Simulation summary

## Ir(cyclo[CCH2CH2CHCHCH2CH2CH])(EtCp) adsorbed on Ir(211)
rev-vdW-DF2 results
nearest-neighbour distance from adsorbate Ir to surface Ir: 2.64 angstrom
shortest adsorbate-to-substrate C–Ir bond distance: 2.07 angstrom
shortest adsorbate-to-substrate H–Ir bond distance: 1.85 angstrom
maximum C-C bond length within the adsorbate: 1.55 angstrom
max. Ir-C bond length (adsorbate): 2.19 angstrom
max. C-H bond length (adsorbate): 1.17 angstrom